Calculated properties

| Crystal | Symmetry | System | Theory | Remark | Result |
|---|---|---|---|---|---|
| ScIn2Al | P4/mmm | on the lattice of YIn2Al | GGA-PBEsol | - | resistivity times mean free path, ρλ (along c) 12.67 10⁻¹⁶ Ω m² |
| HfTaZnGa | I-4m2 | - | PET-OMAD-S (machine-learned potential) | - | volume 17 Å³/atom |
| SrSbPO₆ | P312 | on the lattice of SrSbAsO6 | GGA-PBEsol | - | lowest optical phonon at the zone centre (negative if imaginary) 112.5 cm⁻¹; mean electronic relative permittivity 3.544; long-wavelength refractive index (mean over directions) 1.883; birefringence (extraordinary less ordinary index) -0.241 |
| ordered Hf₀.₅Ti₁.₅C | Pm | - | N12 | - | density of states within about 0.2 eV of the Fermi level 0.595 states/eV per atom |
| Sn₂TiS₅Se | P3m1 | - | DFT-LDA | - | formation energy -0.8 eV/atom |
| tin titanium sulfide SnTi₂S₆ | C2/m | - | r²SCAN+rVV10 | - | volume 21 Å³/atom |
| In₂WSbO₈ | Cmmm | - | PET-MAD-S 1.6 (machine-learned potential) | - | lowest optical phonon at the zone centre (negative if imaginary) 106.1 cm⁻¹ |
| černýite (SnCdCu₂S₄) | - | - | PBEsol+D3(BJ) | without LO-TO splitting | highest zone-center phonon 360 cm-1 |